{"formula": "Rh(1,5-cyclooctadiene)* → Rh* + 1,5-cyclooctadiene* on the Rh(100) surface", "case": "cod: 1,5-cyclooctadiene", "xc": "r2SCAN+rVV10//rev-vdW-DF2", "remark": "this method puts whole depositions too far uphill", "ΔEr (each adsorbed species calculated separately) [eV]": 0.27}